Simulation summary

We ran PBE on TaNbTe5 [Pm, monoclinic] and found that its crystal density is 5.990 g/cc, its average nearest-neighbor distance is 2.716 Å, its lattice parameter a is 5.534 Å, its length of lattice vector b is 5.573 Å, its unit-cell edge length c is 8.600 Å and its angle β between the conventional lattice vectors a and c is 107.6 °.
When AuTlCl4 [C2/m] is calculated with PBE+D3(BJ), the crystal density is 5.720 g/cc, the average nearest-neighbor distance is 2.635 Å, the lattice parameter a is 11.63 Å, the length of lattice vector b is 3.923 Å, the unit-cell edge length c is 7.010 Å and the angle β between the conventional lattice vectors a and c is 99.74 °.
We ran PBEsol on Pb3ZnSnS5 [I4mm, tetragonal] and found that its crystal density is 6.684 g/cc, its average nearest-neighbor distance is 2.586 Å, its lattice parameter a is 4.106 Å, its unit-cell edge length c is 28.47 Å and its mean bond length between the Zn site and its 2 nearest neighbours is 2.324 Å.
When InAlO3 [P63/mmc] is calculated with PBE, the crystal density is 5.609 g/cc, the average nearest-neighbor distance is 1.958 Å, the lattice parameter a is 3.285 Å, the unit-cell edge length c is 12.02 Å and the mean bond length between the Al site and its 5 nearest neighbours is 1.898 Å.
We ran PBE on BiAlO3 [R3m, rhombohedral] (under 2.5 GPa pressure) and found that its crystal density is 8.341 g/cc, its average nearest-neighbor distance is 1.954 Å and its d_min(Bi–any atom) is 2.285 Å. In the lab, BiAlO3 (perovskite, R3c) at ambient pressure shows a density of 8.201 g/cm³ (from unit-cell volume).
When Ba2BiTaO6 [Amm2, orthorhombic] is calculated with r2SCAN, the crystal density is 7.481 g/cc, the average nearest-neighbor distance is 2.141 Å, the lattice parameter a is 8.312 Å, the length of lattice vector b is 6.339 Å, the unit-cell edge length c is 6.408 Å and the mean bond length between the Ba site and its 3 nearest neighbours is 2.767 Å.
We ran PBE on B20 nickel monosilicide [P213, cubic] (+1% uniaxial strain parallel to [001]) and found that its crystal density is 6.239 g/cc, its average nearest-neighbor distance is 2.366 Å, its shortest Si–neighbor distance in the first coordination shell is 2.366 Å, its longest Si bond length in the first coordination shell is 2.463 Å and its average strain perpendicular to the loading direction is -0.410 %. Experimentally, unstrained NiSi (orthorhombic, Pnma) has a density of 5.92 g/cm³ (theoretical density).
We ran rev-vdW-DF2 on WCrP2Cl2 [P-6m2, hexagonal] and found that its crystal density is 6.270 g/cc, its average nearest-neighbor distance is 2.443 Å, its lattice parameter a is 2.959 Å, its unit-cell edge length c is 12.88 Å and its mean bond length between the Cr site and its 6 nearest neighbours is 2.360 Å.